Formula & System & Theory & Remark & Bond dissociation energy at 0 K [eV] \\
\hline
reaction SnClBr₂(g) → SnClBr(g) + Br(g) & - & r2SCAN-D4//ωB97X-D3(BJ) & not checked against measurements & 1.59 \\
the gas-phase dissociation SiCl(NH2)2 → SiCl(NH2) + NH2 & - & CCSD(T)//ωB97X-D3(BJ) & not checked against measurements & 2.47 \\
the gas-phase dissociation InOI → InO + I & - & B2GP-PLYP-D3(BJ)//ωB97X-D3(BJ) & not checked against measurements & 2.38 \\
the gas-phase dissociation AlH3(OH2) → AlH3 + H2O & - & CCSD(T)//ωB97X-D3(BJ) & not checked against measurements & 0.75 \\
the gas-phase dissociation InMe(SiMe3) → In(SiMe3) + CH3 & - & r2SCAN-D4//ωB97X-D3(BJ) & not checked against measurements & 1.43 \\
Sc(SH)₂ → Sc(SH) + SH (gas phase) & - & B2GP-PLYP-D3(BJ)//ωB97X-D3(BJ) & not checked against measurements; a ground state's spin is unsure & 3.84 \\
gas-phase dissociation InMeF2 → InMeF + F & - & PBE0-D3(BJ)//ωB97X-D3(BJ) & not checked against measurements & 4.61 \\
the gas-phase dissociation FeBr(CO)4 → FeBr(CO)3 + CO & - & B2GP-PLYP-D3(BJ)//ωB97X-D3(BJ) & not checked against measurements; a ground state's spin is unsure & 1.31 \\
MoH(CO)₂ → MoH(CO) + CO (gas phase) & - & PBE0-D3(BJ)//ωB97X-D3(BJ) & not checked against measurements & 1.90 \\
the gas-phase dissociation TiCpBr2 → TiBr2 + Cp & - & r2SCAN-D4//ωB97X-D3(BJ) & not checked against measurements & 4.02 \\
gas-phase dissociation RhCp(thf) → Rh(thf) + Cp & thf: tetrahydrofuran & PBE0-D3(BJ)//ωB97X-D3(BJ) & not checked against measurements; a ground state's spin is unsure & 3.47 \\
gas-phase dissociation nBu → C2H5 + C2H4 & parent molecule: butyl radical & ωB97M-V//ωB97X-D3(BJ) & not checked against measurements & 0.94 \\
the gas-phase dissociation Hf(SH)3 → Hf(SH)2 + SH & - & CCSD(T)//ωB97X-D3(BJ) & not checked against measurements & 3.78 \\
FeF₂(CO) → FeF₂ + CO (gas phase) & - & B2GP-PLYP-D3(BJ)//ωB97X-D3(BJ) & not checked against measurements & 0.42 \\
reaction MoSF₂(g) → MoF₂(g) + S(g) & - & PBE0-D3(BJ)//ωB97X-D3(BJ) & not checked against measurements & 4.58 \\
gas-phase dissociation Ti(SiH3)(OMe)3 → Ti(OMe)3 + SiH3 & - & B2GP-PLYP-D3(BJ)//ωB97X-D3(BJ) & not checked against measurements & 2.18 \\
reaction NbF₄Cl(g) → NbF₄(g) + Cl(g) & - & PBE0-D3(BJ)//ωB97X-D3(BJ) & not checked against measurements & 3.59 \\
gas-phase dissociation InCl3(NMe3) → InCl3 + NMe3 & - & ωB97M-V//ωB97X-D3(BJ) & not checked against measurements & 1.58 \\
reaction CF₃CH₂OCF₂CHF₂(g) → CHF₂CF₂OCHCF₃(g) + H(g) & parent molecule: 1,1,2,2-tetrafluoroethyl 2,2,2-trifluoroethyl ether & PBE0-D3(BJ)//ωB97X-D3(BJ) & not checked against measurements & 4.07 \\
the gas-phase dissociation SnH3(NMe2) → SnH2(NMe2) + H & - & B2GP-PLYP-D3(BJ)//ωB97X-D3(BJ) & not checked against measurements & 2.89 \\
gas-phase dissociation Co(CO)2(NO)(NCMe) → Co(CO)2(NO) + MeCN & NCMe: acetonitrile & PBE0-D3(BJ)//ωB97X-D3(BJ) & not checked against measurements & 0.97 \\
reaction C₂H₅(g) → CH₃CH(g) + H(g) & parent molecule: ethyl radical & r2SCAN-D4//ωB97X-D3(BJ) & not checked against measurements; a ground state's spin is unsure & 4.45 \\
the gas-phase dissociation EtSH → CH2SH + CH3 & parent molecule: ethanethiol & PBE0-D3(BJ)//ωB97X-D3(BJ) & not checked against measurements & 3.44 \\
gas-phase dissociation SiH2(SiMe3) → SiH2 + SiMe3 & - & CCSD(T)//ωB97X-D3(BJ) & not checked against measurements & 2.53 \\
gas-phase dissociation BH2(vinyl) → BH(vinyl) + H & - & CCSD(T)//ωB97X-D3(BJ) & not checked against measurements & 4.44 \\
gas-phase dissociation Sn(dmamp)2 → Sn(dmamp) + dmamp & dmamp: 1-dimethylamino-2-methyl-2-propoxo & r2SCAN-D4//ωB97X-D3(BJ) & not checked against measurements & 3.65 \\
the gas-phase dissociation tBuCOOH → CH3C(CH2)(CH3)C(O)OH + H & parent molecule: pivalic acid & B2GP-PLYP-D3(BJ)//ωB97X-D3(BJ) & not checked against measurements & 4.25 \\
reaction SnF₃(NH₂)(g) → SnF₂(NH₂)(g) + F(g) & - & B2GP-PLYP-D3(BJ)//ωB97X-D3(BJ) & not checked against measurements & 4.60 \\
reaction GeCl₃Br(g) → GeCl₃(g) + Br(g) & - & PBE0-D3(BJ)//ωB97X-D3(BJ) & not checked against measurements & 3.15 \\
reaction SiFCl₂Br(g) → SiCl₂Br(g) + F(g) & - & CCSD(T)//ωB97X-D3(BJ) & not checked against measurements & 6.60 \\
the gas-phase dissociation Mn(MeCp)(CO) → Mn(MeCp) + CO & - & r2SCAN-D4//ωB97X-D3(BJ) & not checked against measurements & 1.10 \\
gas-phase dissociation Si(NH2)(NMe2) → Si(NMe2) + NH2 & - & r2SCAN-D4//ωB97X-D3(BJ) & not checked against measurements & 3.97 \\